Mo7Ru (space group Im-3m) by HISS -> Hill-averaged Poisson ratio 0.314, polycrystalline longitudinal sound velocity 6.707 km/s, transverse sound velocity vt of the polycrystalline aggregate 3.496 km/s, Debye characteristic temperature from elastic data 471.5 K
SnNi3S4 (space group P-43m) by PBEsol -> Hill-averaged Poisson ratio 0.294, polycrystalline longitudinal sound velocity 4.307 km/s, transverse sound velocity vt of the polycrystalline aggregate 2.324 km/s, Debye characteristic temperature from elastic data 304.0 K
PuNi3 (space group Pm-3m) by PBEsol -> Hill-averaged Poisson ratio 0.369, polycrystalline longitudinal sound velocity 4.169 km/s, transverse sound velocity vt of the polycrystalline aggregate 1.900 km/s, Debye characteristic temperature from elastic data 267.8 K
Hf3Al (space group Pm-3n) by HSE06 -> Hill-averaged Poisson ratio 0.266, polycrystalline longitudinal sound velocity 4.070 km/s, transverse sound velocity vt of the polycrystalline aggregate 2.297 km/s, Debye characteristic temperature from elastic data 276.4 K